formula  space group  system  method  remark  result
amorphous ternary oxide containing indium and gallium in a mole ratio of 1 to 1  -  O atom (bonded to 1 In and 2 Ga; 3.26 Å from the defect) at an O vacancy (charge +2; the missing O was bonded to 3 Ga; nearest metals Ga at 2.0 Å, Ga at 2.2 Å, Ga at 2.3 Å, Ga at 3.2 Å and In at 3.5 Å)  r²SCAN  not checked against measurements; a learned potential made the glass; without the cell's charged background, about 0.2 eV higher per unit of positive charge; with the core hole its sign may differ  initial-state O 1s binding-energy shift (relative to its element's mean in the defect-free film) 0.23 eV; initial-state O 1s binding-energy shift (relative to the same atom without the defect) 0.14 eV
Ti on Ga's site with added H near the interface of amorphous Al2O3 on β-Ga2O3(-201)  -  2.3 Å into the β-Ga2O3 from interface 1  r²SCAN  one site in one model; one charge is only metastable; its depth differs with its charge; not checked against measurements  transition level above valence band of β-Ga2O3 (+1/0) 3.48 eV; transition level above valence band of β-Ga2O3 (+1/-1) 3.49 eV; transition level above valence band of β-Ga2O3 (0/-1) 3.50 eV
polar orthorhombic (Pca21) HfO2 with Sc on 9.38% of the cation sites and V on 9.38% of the cation sites  -  zero pressure, one Hf26Sc3V3O64 SQS  r²SCAN+rVV10  -  mean Born effective charge of Sc 4.07 e; mean Born effective charge of Hf 5.27 e; mean Born effective charge of V 5.61 e; mean Born effective charge of O -2.60 e
amorphous ternary oxide containing indium and gallium in a mole ratio of 1 to 2  -  O atom (bonded to 1 In and 3 Ga; 3.84 Å from the defect) at an O vacancy holding one H (charge +1; as H on metal; the missing O was bonded to 3 In and 1 Ga; nearest metals Ga at 1.9 Å, In at 2.1 Å, In at 2.3 Å, In at 2.7 Å and In at 3.6 Å)  r²SCAN  such values missed their lab check; a learned potential made the glass  quadrupole coupling C_Q of ¹⁷O -2.67 MHz; field-gradient asymmetry η 0.20
TiSi2  Fddd  free-standing (111) slab, 0.87 nm thick,, a<b<c axis convention, 14 atomic layers, both sides ending in Si with the cut 0.28 Å above the next Si layer, ordered layer of adsorbed H (4.4 atoms/nm²) on the top surface  RPBE on rescaled r²SCAN geometries  not checked against measurements; for the clean film: partly reconstructed from the ideal cut  adsorption energy per H atom (against ½ H2, negative if bound, without zero-point energy) -0.16 eV
the first transition state in the aqueous cleavage of the Si-N bond of Si(OH)2F-NHSiH3 (a cluster model of silicon nitride) by HO2⁻ (keeping its O-O bond)  -  3 further explicit waters, etchant at 1 mol/L, associative path; at this point: Si-O forms  ωB97M-V/SMD//B3LYP-D4  -  Si-N Wiberg bond order (bond to the leaving group) 0.77; intrinsic atomic orbital charge on the central Si 1.90 e; intrinsic atomic orbital charge on the leaving N -1.20 e; Si-O Wiberg bond order (forming bond) 0.19
wurtzite Al0.75Sc0.25N co-doped with Ca on 4.17% of cation sites and O on 4.17% of anion sites  -  fully relaxed, one Al34Sc12Ca2N46O2 SQS, uniform switching through the layered hexagonal (P6_3/mmc) structure  DFT-LDA  not checked against measurements  switching barrier 83.9 meV per formula unit; energy of the reversed state relative to the start, with the dopants left in place 11.9 meV per formula unit; spontaneous polarization (half the charge switched along c) 110.1 μC/cm²
4H-SiC  -  pair made of F replacing C and vanadium replacing Si, 4H polytype, charge -1, spin 3/2, on the hexagonal site of Si and the quasi-cubic site of C, about Cs symmetry, nucleus: Si with 4 C at 1.84 to 1.91 Å, 3.17 Å from the atom with the most spin, mean of 2 alike  PBEsol on HSE06 geometries  -  net spin on the atom (in its Voronoi cell) 0.016 electrons
antiferrodistortive SrTiO3  -  Os replacing Ti, charge +1, spin 3/2, about C1 symmetry, nucleus: O with 2 Ti at 1.87 to 2.04 Å and 2 Sr at 2.69 to 2.70 Å, 4.3 Å from the atom with the most spin  r²SCAN on HSE06 geometries  some of the distortion may be the host's own  quadrupole coupling eQVzz/h of ¹⁷O -0.78 MHz; net spin on the atom (in its Voronoi cell) 0.008 electrons
amorphous Ni60Nb40 with one added Be atom  -  initial guess: largest voids, structure relaxed, mean across sites  RPBE on r²SCAN geometries  not checked against measurements; a learned potential made the glass  solution energy (against bulk Be) -0.34 eV
polar orthorhombic (Pca21) ZrO2 with Y on 12.5% of the cation sites and compensating vacancies on 3.12% of the O sites  -  (001) film at +2% biaxial strain, one quasi-random Zr28Y4O62 cell, lowest unconstrained path found for polarization reversal in 32 formula units  r²SCAN+rVV10  a more distorted form of the stress-free polar phase is lower  volume per cation site (at the transition state) 35.59 Å³; theoretical band gap (at the transition state) 3.80 eV
(2×1)-reconstructed Si(100) surface with each dimer atom capped by one F  -  surface F atom (bonded to Si, and to Hf of the adsorbate; 0.1 Å above the adsorbate-free surface's top heavy atom) beside intact adsorbed HfCp(NMe2)3, surface concentration Γ = 0.85 nm⁻²  r²SCAN ΔSCF on r²SCAN+rVV10 geometries  its lab check passed, but had no case like this; partly dissociated, with a bond stretched by over 18%; at best metastable, as a reacted form is lower  core-level F 1s binding energy (from the vacuum level of the adsorbate-free surface, calibrated to one measured line) 690.78 eV
NbP  I41md  unsupported nanowire of diameter 1.71 nm with its axis along [100], made, modeled as a periodic Nb24P24 cell of 48 atoms  r²SCAN  magnetic here, unlike the bulk, perhaps spuriously  largest atomic magnetic moment 0.76 μB; lowest atomic magnetic moment (negative if opposed to the largest) -0.62 μB; net sum of the atomic magnetic moments (per 48-atom cell) 1.07 μB
NbSi2  P6222  free-standing (0001) slab, 2.2 nm thick,, 10-monolayer film, J ∥ [11-20], 300 K  PBEsol on rescaled r²SCAN geometries  not checked against measurements  ballistic conductance per width 10.3 G₀/nm; ballistic conductance per cross-sectional area 0.365 ×10¹⁵ S/m²; ratio to the bulk's ballistic conductance per area 1.01; ratio to the bulk's conductivity (at the same constant relaxation time) 0.697
Mo3Al  Pm-3n  vacancy-assisted Si migration, starting from Si_Mo + V_Mo, lowest-energy pair with Si moved to the Al site  RPBE on r²SCAN geometries  not checked against measurements; the host rearranges differently round the pair and the lone vacancy  solute-vacancy binding energy (positive if they attract) 1.21 eV
uncoated rutile-phase GeO2(110)  -  ordered monolayer of the sulfonic acid C10H5F17O3S (R-SO3H → RSO3* + H*, R = 1H,1H,2H,2H-perfluorodecyl, H* on a surface anion)  rev-vdW-DF2  this kind of calculation missed its lab check; sensitive to the slab's thickness  packing density with the lowest energy per molecule (out of 2.24, 2.8 and 3.74) 2.24 molecules/nm²
ZnF2(110) with one added ZnF2 unit  -  reaction Zn* + 2 F* + HBr(g) → ZnFBr(g) + HF(g) at the added Zn atom (originally bonded to 5 F), 1.65 nm² cell  ωB97M-V//r²SCAN+rVV10  r2SCAN+rVV10 missed its lab check on which materials etch  overall reaction energy per atom removed 1.54 eV
Ta(CH3)3(NH)Cl2(ads) → Ta(CH3)2(NH)Cl2(ads) + CH3(ads) on ε-TaN(10-11) (N termination)  -  -  harmonic transition-state theory on optB88-vdW//rev-vdW-DF2  the same calculation in rev-vdW-DF2 missed its lab check on barriers  log10 of the forward rate constant in s⁻¹ (200 °C) 11.5; log10 of the forward rate constant in s⁻¹ (300 °C) 11.7; log10 of the forward rate constant in s⁻¹ (400 °C) 11.8; log10 of the backward rate constant in s⁻¹ (300 °C, per site at unit coverages) -5.2
one Ne atom on defective freestanding ML 1H-MoSe2 (single Se vacancy in the top plane)  -  -  r²SCAN+rVV10  r2SCAN+rVV10 missed its lab check on the few such cases measured; bonds of the sheet break open; new bonds form within the sheet  energy relative to the free gas (at the transition state for passing through) 6.23 eV; barrier to pass through the sheet from its physisorption well on the upper side 6.31 eV; barrier from its well within the opening to the highest point of its way through 3.97 eV
single Ta adatom at a close-packed step of Rh(100)  -  -  transition-state theory on RPBE with PBEsol's prefactor  the same calculation in r2SCAN+rVV10 missed its lab check on barriers; the prefactor is assumed, and may be tenfold off  rate per path of descending the step by exchange (25 °C) 76 s⁻¹; rate per path of descending the step by exchange (100 °C) 9500 s⁻¹; rate per path of descending the step by exchange (250 °C) 2.3e+06 s⁻¹; rate per path of descending the step by exchange (400 °C) 4.9e+07 s⁻¹
α-Al2O3  R-3c  Ca on Al's site next to Si on Al's site, charge -1, spin 1/2, about C1 symmetry, nucleus: Ca with 6 O at 2.06 to 2.29 Å, part of the defect, 3.1 Å from the atom with the most spin  r²SCAN on HSE06 geometries  this charge is never the stable one; the isotropic part lacks core polarization  isotropic ⁴³Ca hyperfine coupling a -0.06 MHz; axial ⁴³Ca hyperfine coupling b (A∥ = a + 2b) -0.08 MHz
the gas-phase dissociative ionization e⁻ + PMe2(SiMe3) → PMe2⁺ + SiMe3 + 2 e⁻  -  -  B2GP-PLYP-D3(BJ)//ωB97X-D3(BJ)  not checked against measurements  thermochemical threshold energy at 0 K 10.95 eV
hydroxyl-covered anatase TiO2(001) with a terminal OH density of 4.7 × 10¹⁴ cm⁻²  -  surface Ti atom (bonded to 4 O, and to O of the adsorbate; 1.6 Å below the adsorbate-free surface's top heavy atom) beside intact adsorbed butanal, surface concentration Γ = 0.78 nm⁻²  HSE06 ΔSCF on r²SCAN+rVV10 geometries  the real surface's full reconstruction is left out; its calibration, in a metal, may not carry over; at best metastable, as a reacted form is lower; a bond of the surface opens; less sure for a transition metal in a compound  core-level Ti 2p3/2 binding energy (from the vacuum level of the adsorbate-free surface, calibrated to one measured line) 463.41 eV
sphalerite ZnSe  -  pair made of Li replacing Zn and N replacing Se, charge state -1, C_3v symmetry  r²SCAN  the cell may be too small  mean distance from N to 3 Zn neighbours (for the defect's N, 64-site cell, one k-point) 1.975 Å; bond length Li-N (at the defect, 64-site cell, one k-point) 2.470 Å; net spin moment 1 μB
a-InGaZnO (In:Ga:Zn = 2:3:1)  -  O atom (bonded to 2 In and 2 Ga at 1.82 to 2.59 Å), defect-free, melt-quenched sample 8  HSE06 on r²SCAN geometries  such values missed their lab check; a learned potential made the glass  quadrupole coupling C_Q of ¹⁷O -4.28 MHz
clean GaSb(110) surface  -  etch step (*Br)(*Sb)GaBr2 → the surface without it + GaBr3(g) (GaBr3 leaving; once the site has reacted with 3 Br2), surface area of 1.58 nm² per cell  HSE06-D3(BJ)//r²SCAN+rVV10  not checked against measurements; other bonds change too  reaction energy (to the separated products) 0.98 eV
beta-Ga2O3  C2/m  Pb on Ga's site, on the Ga site with 6 O neighbours at a mean 2.00 Å, net spin 0 μB at charge +1 and 1 μB at charge 0  HSE  one charge is never the lowest (negative U); the host also self-traps holes; such barriers missed their lab check, and real ones can be far lower  classical capture barrier from the configuration-coordinate curves (hole capture at charge 0) 1.08 eV
gas-phase dissociative ionization e⁻ + Ti(NMe2)3(O2CH) → Ti(NMe2)2(O2CH) + NMe2⁺ (rearranged) + 2 e⁻  -  -  PBE0-D3(BJ)//ωB97X-D3(BJ)  not checked against measurements  thermochemical threshold energy at 0 K 8.68 eV
ordered Hf0.5Zr0.5O2  P-1  Sr replacing Zr, ordered alloy  HSE  the host's gap may be too narrow  transition level above valence band (+1/0) 0.83 eV; transition level below conduction band (+1/0) 4.61 eV; transition level above valence band (0/-2) 1.27 eV; transition level below conduction band (0/-2) 4.18 eV
InGaZnO4  P2/m  pair made of Li replacing Zn and N replacing O, ordered-cation cell, O site, neighbours 2 Ga + 2 Zn, d_avg = 2.03 Å, M = 2 μB (q = +2), M = 1 μB (q = +1), metastable at q = +1  HSE06 + one-dimensional multiphonon theory  one charge is never the lowest (negative U); from an extrapolated curve; near or past the s-wave limit, so it only shows fast capture; depends on where the coupling is taken; such values missed their lab check badly, and real capture can be far faster  direct multiphonon capture cross-section at 300 K (electron capture at charge +2) 8.3e-13 cm²; direct multiphonon capture cross-section at 150 K (electron capture at charge +2) 1.3e-12 cm²; direct multiphonon capture cross-section at 450 K (electron capture at charge +2) 6.1e-13 cm²; direct multiphonon capture coefficient at 300 K (electron capture at charge +2) 1.9e-05 cm³/s; activation energy of the capture cross-section near 300 K (electron capture at charge +2) -0.02 eV
surface reaction AlH(CH3)2(ads) → AlH(CH3)(ads) + CH3(ads) on Al/Ni-terminated NiAl(110) with preadsorbed Ni at a coverage of 22.4 nm⁻²  -  in-plane cell area 0.94 nm²  harmonic transition-state theory on RPBE//rev-vdW-DF2  the surface itself rearranges; the program warned about an electronic state; the layer rearranges into a higher form than its reference, and a lower one may exist; an adsorbed state may be short-lived; it may split as it lands  log10 of the forward rate constant in s⁻¹ (200 °C) 3.9; log10 of the forward rate constant in s⁻¹ (300 °C) 5.5; log10 of the forward rate constant in s⁻¹ (400 °C) 6.7
HfO2  Pca21  F on O's site next to N on O's site, charge -1, spin 1/2, on the O site with 3 Hf at a mean 2.10 Å and the O site with 4 Hf at a mean 2.18 Å, about C1 symmetry, nucleus: Hf with 6 O at 2.07 to 2.42 Å and 1 F at 2.15 Å, with the most spin  DD-PBE0 on HSE06 geometries  this charge is never the stable one; the electron may be partly the host's own  net spin on the atom (in its Voronoi cell) 0.263 electrons